Calculated properties

Task: estimate the GGA-PBEsol result for CuBS2 [C222].
Answer: magnetic moment per atom 0.0 μB/atom

Q: What does GGA-PBE give for Li₂VCl₄ [Cmmm]?
A: The magnetic moment per atom is 0.0 μB/atom.

Q: What does r²SCAN give for LaMg2Hg [Fm-3m]?
A: The magnetic moment per atom is 0.0 μB/atom.

Q: What does r²SCAN give for BaAuPb [P63/mmc]?
A: The magnetic moment per atom is 0.0 μB/atom.